Simulation summary

Be₂Mg₃Se₅ (space group R3m, #160) by hybrid DFT (HSE06) → computed E_gap 3.66 eV
TaWCoRu₅ (space group Immm, #71) by HISS → computed E_gap 0.00 eV
TiNbGa₂As₂ (space group P4mm, #99) by HISS → computed E_gap 0.00 eV
Cs₂H₂FCl₃ (space group Fmm2, #42), +2.4% strain along [100], no Poisson relaxation by M06-SX → computed E_gap 6.04 eV
MgY2SnN4 (space group I-42m) by HSE12s → computed E_gap 2.33 eV
MgLu₂CoO₆ (space group R3̄, #148) by hybrid DFT (HSE06) → computed E_gap 2.70 eV
InGaS₂ (space group Cm, #8) by DFT (LDA) → computed E_gap 1.20 eV
AgCuAl2 (space group P63mc) by TM → computed E_gap 0.00 eV
AlN (space group F-43m) by GW (G0W0@HSE06) → computed E_gap 5.35 eV; vs measured: band gap = 5.4 eV (zincblende, indirect)
ZrTi (space group P6̄m2, #187), superlattice with a 1 + 1 repeat by PBEsol+DMFT → computed E_gap 0.00 eV
MgPb3Se3Te (space group R3m), on the lattice of CdPb3Se3Te by DD-RSH-CAM → computed E_gap 1.76 eV
Al₂TeSBr₂ (space group P1̄, #2) by HSE06+D3 → computed E_gap 3.77 eV
Zn₂STe (space group P3m1, #156) by DFT (PBEsol) → computed E_gap 0.20 eV; vs measured: ZnS0.5Te0.5 (alloy): band gap = 2.36 eV
SrPdP (space group I41md), -0.5% uniaxial strain along [100] by PBEsol+DMFT → computed E_gap 0.00 eV
Zr2RhP (space group Amm2) by hybrid DFT (HSE06) → computed E_gap 0.00 eV
Sr2Fe2OSe2F2 (space group I4/mmm), at 4 GPa by hybrid DFT (HSE06) (remark: doubtful) → computed E_gap 1.53 eV